A two-dimensional (2D) nanosheet of Ga2TeS was studied in HSE06@PBE (remark: doubtful), where its EA equals 4.27 eV.
Within PBEsol, a two-dimensional (2D) nanosheet of Bi3SbTe4Se2 is found to have a ΔE_mix vs. isostructural 2D Bi3SbTe6 and 2D Bi3SbSe6 of 13.07 meV atom⁻¹.
a (101)-oriented LaRu2P2 surface (I4/mmm) (7.6-Å-thick slab) was studied in PBE, where its mean nearest-neighbour (NN) spacing equals 2.470 Å, its geometric slab thickness excluding atomic radii equals 6.467 Å and its min. internuclear distance equals 2.273 Å.
Within r²SCAN+rVV10, a two-dimensional (2D) nanosheet of CdNiCl4 (C2/m) (layer number N = 1) is found to have an EA of 5.18 eV.
Within PBEsol, a (010)-oriented TiGeO4 surface (Cmmm) (9.6-Å-thick slab) is found to have a calculated band gap of 0.79 eV.
Within RPBE, N_{O} in PtCoO2 (R-3m) (dopant: N, 12.5%) (remark: doubtful) is found to have a DOS within ~0.4 eV of E_F of 0.370 states/eV per atom.
Within PBEsol, a (100)-cut slab of Sc3In2N5 (~9 Å thick ({211} of the parent cubic lattice), outermost Sc replaced by Al) is found to have a calculated band gap of 0.22 eV.
Ag_{Pd} in Pd (Fm-3m) (dopant: Ag, 12.5%) was studied in PBE (remark: doubtful), where its DOS within ~0.4 eV of E_F equals 1.339 states/eV per atom.
H_{i} (q = 0) in spinel CdGa2O4 (Fd-3m) (28-atom host supercell, chemical potentials taken from the elemental phases) was studied in r2SCAN, where its formation energy E_f equals 1.86 eV.
a (100)-oriented CoNiSi2 surface (P21) (13.2-Å-thick slab) was studied in PBEsol, where its mean nearest-neighbour (NN) spacing equals 2.263 Å, its geometric slab thickness excluding atomic radii equals 12.37 Å and its min. internuclear distance equals 2.191 Å.
Within r2SCAN, Al2CS (R3m) is found to have a harmonic mean of the directional hole effective masses of 0.494 m_0.
a (11-20)-oriented WSiC2 surface (R3m) (7.7-Å-thick slab) was studied in PBEsol, where its mean nearest-neighbour (NN) spacing equals 1.887 Å, its geometric slab thickness excluding atomic radii equals 6.493 Å and its min. internuclear distance equals 1.800 Å.
A two-dimensional (2D) nanosheet of InSb3Se2Te4 (Pm) (layer count 2) was studied in PET-OMat-S+D3(BJ) (machine-learned potential), where its cleaving energy equals 0.44 J/m2.
HfSnGeSiO8 (C2) was studied in RPBE (remark: doubtful: it includes the strain energy of another functional's geometry), where its mixing enthalpy with respect to I-4 Sn2GeSiO8 and I-4 Hf2GeSiO8 equals -9.135 meV atom⁻¹.
A neutral O vacancy (site 2 of 2) in CuGaO2 (Pna21) (32-atom cell) was studied in PBEsol, where its mean outward displacement of first-shell atoms from the defect site equals -0.227 Å and its largest host-atom relaxation distance equals 0.839 Å.
Within PBEsol, Sn substituting for Ga in Sc2InGaO6 (R3) (1 in 4) is found to have a calculated widest gap in the density of states around E_F of 2.847 eV and a calculated gap between the highest occupied and lowest unoccupied levels of 0.000 eV.